Calculations on NbW2Mo2C5 [P3m1] with WC yield a density of states within about 0.2 eV of the Fermi level of 0.293 states/eV per atom.

Calculations on tetragonal MoSnW [I4/mmm] with HSE06 hybrid DFT yield a density of states within about 0.2 eV of the Fermi level of 0.224 states/eV per atom.

Calculations on cubic AgLi2Sn [Fm-3m] with WC yield a density of states within about 0.2 eV of the Fermi level of 0.294 states/eV per atom and a mean Fermi velocity of 10.60 10⁵ m/s.

Calculations on monoclinic Fe2MnPt3 [P2/m] with DFT-LDA (remark: not the ground state) yield a density of states within about 0.2 eV of the Fermi level of 0.821 states/eV per atom, a spin polarisation near the Fermi level of -9.89 % and a largest spin moment on one atom of 3.413 μB.

With r2SCAN+SOC, we obtain for rhombohedral N3TaV2 [R32] a density of states within about 0.2 eV of the Fermi level of 0.071 states/eV per atom.

Calculations on hexagonal Ni2Zn3Zr [P6/mmm] with HSE06 hybrid DFT yield a density of states within about 0.2 eV of the Fermi level of 0.476 states/eV per atom.

With r2SCAN+SOC, we obtain for NbRu2 [I4/mmm] a density of states within about 0.2 eV of the Fermi level of 0.757 states/eV per atom and a mean Fermi velocity of 4.493 10⁵ m/s.

Calculations on Fe2Al [I4/mcm] with r2SCAN+rVV10 yield a density of states within about 0.2 eV of the Fermi level of 0.404 states/eV per atom, a spin polarisation near the Fermi level of -47.77 % and a largest spin moment on one atom of 2.692 μB.

With AM05, we obtain for Si2GeSn [R3m] (+1.6% biaxial strain in the (0001) plane) a density of states within about 0.2 eV of the Fermi level of 0.033 states/eV per atom.

With r2SCAN meta-GGA, we obtain for AuCu2In [P4/mmm] a density of states within about 0.2 eV of the Fermi level of 0.263 states/eV per atom and a mean Fermi velocity of 12.01 10⁵ m/s.

With AM05, we obtain for orthorhombic Ag3Sr2 [Immm] (constrained to the Sr2Pd3 lattice) a density of states within about 0.2 eV of the Fermi level of 0.502 states/eV per atom.

Calculations on Y2ZnFe3 [R-3m] with HSE06 hybrid DFT yield a density of states within about 0.2 eV of the Fermi level of 0.519 states/eV per atom, a spin polarisation near the Fermi level of 6.30 % and a largest spin moment on one atom of 3.140 μB.

With r2SCAN+D3(BJ)-ATM+SOC, we obtain for cubic As2CsV [Fd-3m] a density of states within about 0.2 eV of the Fermi level of 0.501 states/eV per atom.

With r2SCAN meta-GGA, we obtain for tetragonal As2CaCu2 [I4/mmm] a density of states within about 0.2 eV of the Fermi level of 0.339 states/eV per atom, a Drude plasma energy (mean over directions) of 3.980 eV, a Drude plasma energy (in the basal plane) of 4.068 eV, a Drude plasma energy (along c) of 3.797 eV, a resistivity times mean free path, ρλ (mean over directions) of 18.53 10⁻¹⁶ Ω m² and a resistivity times mean free path, ρλ (in the basal plane) of 18.26 10⁻¹⁶ Ω m².

Calculations on trigonal C2HfN2V3 [P3m1] (constrained to the HfTa3C2N2 lattice) with DFT (PBEsol) yield a density of states within about 0.2 eV of the Fermi level of 0.707 states/eV per atom, a spin polarisation near the Fermi level of 19.15 % and a largest spin moment on one atom of 0.610 μB.

With r2SCAN meta-GGA, we obtain for tetragonal NiPdPt8 [P4/m] (-1.6% (001) biaxial strain) (remark: doubtful: the cells may be in different spin or electronic states, so their differences needn't come from the stated change) a density of states within about 0.2 eV of the Fermi level of 1.222 states/eV per atom, a spin polarisation near the Fermi level of -8.34 %, a largest spin moment on one atom of 1.093 μB, an energy relative to the unstrained cell of 4.430 meV/atom and a mean in-plane stress, positive in tension of -4.335 GPa.

With SCAN+rVV10, we obtain for tetragonal AlMoNb2 [P42/mmc] (constrained to the V2MoAl lattice) a density of states within about 0.2 eV of the Fermi level of 0.912 states/eV per atom.

Calculations on hexagonal Rh3Ti [P63/mmc] with r2SCAN meta-GGA yield a density of states within about 0.2 eV of the Fermi level of 0.767 states/eV per atom.

Calculations on tetragonal Al6MoV [P4/mmm] with r2SCAN meta-GGA yield a density of states within about 0.2 eV of the Fermi level of 0.450 states/eV per atom.

With WC, we obtain for Hf3Fe2Ni [P4/mmm] (+3% uniaxial strain along [100], other dimensions held) a density of states within about 0.2 eV of the Fermi level of 0.870 states/eV per atom and a uniaxial stress, positive in tension of 8.277 GPa.

Calculations on monoclinic MoNbW4 [C2/m] ([010] axis strained uniaxially by +3%) with DFT-LDA yield a density of states within about 0.2 eV of the Fermi level of 0.410 states/eV per atom.

Calculations on tetragonal PdTiZr [P4/nmm] (-1.6% (001) biaxial strain) with rev-vdW-DF2 yield a density of states within about 0.2 eV of the Fermi level of 0.950 states/eV per atom, an energy relative to the unstrained cell of 2.398 meV/atom and a mean in-plane stress, positive in tension of -0.711 GPa.

With vdW-DF3-opt2, we obtain for tetragonal MoNbPd [P4/nmm] a density of states within about 0.2 eV of the Fermi level of 0.708 states/eV per atom.

Calculations on tetragonal Mo3Ru [P4/mmm] with r2SCAN meta-GGA yield a density of states within about 0.2 eV of the Fermi level of 1.140 states/eV per atom, a mean Fermi velocity of 3.645 10⁵ m/s, a Drude plasma energy (mean over directions) of 6.731 eV, a Drude plasma energy (in the basal plane) of 6.985 eV, a Drude plasma energy (along c) of 6.191 eV and a resistivity times mean free path, ρλ (mean over directions) of 5.441 10⁻¹⁶ Ω m².